DFT results

Q: What does r²SCAN+rVV10 give for 3R-Ta2CS2?
A: The 5d orbital population per Ta atom (occupied states) is 3.8, the 2p orbital population per C atom (occupied states) is 3.4, the E_F-referenced center of mass of the occupied C 2p partial DOS is -5.10 eV, the 3p orbital population per S atom (occupied states) is 4.4 and the E_F-referenced center of mass of the occupied S 3p partial DOS is -3.70 eV.

Task: estimate the r²SCAN+rVV10 result for C20H20Cu5N6O14 (P-1, no. 2).
Answer: depth of the opposite-spin VBM below the overall VBM 0.08 eV and opposite-spin conduction band edge above the CBM 0.46 eV

Q: What does DFT (r2SCAN) give for Ru3Ir (Pmm2)?
A: The D(E_F) is 0.78 per eV per atom.

Task: estimate the r²SCAN+rVV10 result for AgSnSbSe3 (P21/m, no. 11).
Answer: stiffness matrix element C11 34.6 GPa, stiffness matrix element C12 31.4 GPa, stiffness matrix element C13 18.7 GPa, stiffness matrix element C22 87.1 GPa, stiffness matrix element C23 22.4 GPa and stiffness matrix element C33 54.2 GPa